We ran scalar-relativistic ωB97M-V on an isolated pair of neutral Kr and Tl atoms (lowest electronic state found, relative to the separate atoms) (remark: not checked against measurements; lacks spin-orbit coupling, which matters here) and found that its interaction potential at an internuclear distance of 1.8 Å is 12.94 eV, its interaction potential at an internuclear distance of 2 Å is 6.609 eV, its interaction potential at an internuclear distance of 2.2 Å is 3.389 eV, its interaction potential at an internuclear distance of 2.4 Å is 1.713 eV, its interaction potential at an internuclear distance of 2.6 Å is 0.835 eV and its interaction potential at an internuclear distance of 2.8 Å is 0.378 eV.
We ran RPBE//rev-vdW-DF2 on CH₃CH₂CHC(a) → CH₃CHCHC(a) + H(a) on the Ni(111) facet (remark: not checked against measurements) and found that its ΔEr (each adsorbed species calculated separately) is 0.38 eV.
We ran r²SCAN on an L1_2-type Al₃Lu(111) slab with one N atom adsorbed in each surface supercell (surface cell area 120 Å²) (remark: not checked against measurements) and found that its k∥-conserving fraction of electron reflection is 0.70 and its interband share of electron reflection is 0.31.
We ran r2SCAN+rVV10 on the reaction O(surface) + F2(g) → 2 F(surface) + 1/2 O2(g) on structurally rearranged fluorine-bearing amorphous HfO₂ with 2.5 oxygen atoms per square nanometer each replaced by 2 F (lateral cell area of 1.20 nm²) (remark: not checked against measurements; a rebuilt layer, which a real surface needn't reach; one patch of a glass that a learned potential made; the slab may be too thin) and found that its mean differential reaction energy over the range from zero to this coverage is -4.83 eV.
When the gas-phase reaction Zr(iPr)Cl3 → ZrHCl3 + propene is calculated with ωB97M-V//PBE0-D3(BJ) (remark: not checked against measurements; the saddle lies below the separated products), the one-step enthalpic barrier at 298 K is 115.0 kJ/mol, the Δ‡G (one step, 298 K, 1 bar) is 119 kJ/mol, the Δ‡G (one step, 500 K, 1 bar) is 121 kJ/mol and the Δ‡G (one step, 700 K, 1 bar) is 122 kJ/mol.
When WF₆/Al(111), clean surface (coverage 0.91 per nm², reacted: split into WF5 (on Al) and F (on Al), 1 W-F bond opened) is calculated with r2SCAN+rVV10 (remark: this method missed its lab check; other products may be lower), the reactive adsorption energy from the gas (negative if exothermic) is -1.57 eV.
We ran PW6B95-D3(BJ)//ωB97X-D3(BJ) on the gas-phase ligand exchange MoOCl4 + Si2H6 → MoH(O)Cl3 + SiH3SiH2Cl (remark: not checked against measurements) and found that its enthalpy of reaction at 298 K is -29.8 kJ/mol.
We ran a collision-limit estimate on ωB97M(2)//PBE0-D3(BJ) on the gas-phase reaction AuMe3(vtms) → AuMe3 + SiMe3(vinyl) (vtms: vinyltrimethylsilane) (remark: not checked against measurements) and found that its upper-bound log10 k(p→∞) at 200 °C, with k in s⁻¹ is 9.5, its upper-bound log10 k(p→∞) at 300 °C, with k in s⁻¹ is 11.3 and its upper-bound log10 k(p→∞) at 400 °C, with k in s⁻¹ is 12.6.
We ran ωB97M-V//ωB97X-D3(BJ) on the reaction BOI(g) + e⁻ → BI⁻(g) + O(g) (remark: not checked against measurements) and found that its reaction threshold energy from thermochemistry at 0 K is 7.99 eV.
When the reaction O-H* + O-Hf(OMe)3* → (O)2Hf(OMe)2* + MeOH (later ligand exchange; following O-H* + Hf(OMe)4 → O-Hf(OMe)3* + MeOH; the grafted Hf is bonded to one O and two OH of the surface) on amorphous SiO2 with 4.1 OH per nm² (1.45 nm² cell) is calculated with RPBE//r2SCAN+rVV10 (remark: not checked against measurements; one patch of a glass that a learned potential made), the reaction energy to the separated products is 0.29 eV, the reaction energy with products still adsorbed is 0.13 eV and the energy of desorption of the gaseous product is 0.16 eV.
When Ru on Ta's site in TaSi2 (space group P6222) (rich limits set by the pure elements or spontaneous vacancies, ignoring other compounds) is calculated with RPBE on r2SCAN geometries (remark: not checked against measurements), the heat of solution of bulk ruthenium at the Ta-rich limit is 0.68 eV and the heat of solution of bulk ruthenium at the Si-rich limit is -0.66 eV.
When Ga₂Nb₃ (space group P4/mbm) (r2SCAN-optimized geometry) is calculated with r²SCAN, the (ρ₀λ)_a, constant mean free path is 24.9 ×10⁻¹⁶ Ω m², the c-axis ρ₀λ figure of merit in the constant-mean-free-path approximation is 11.5 ×10⁻¹⁶ Ω m² and the resistivity × mean free path (constant MFP, based on direction-averaged conductivity) is 18.0 ×10⁻¹⁶ Ω m².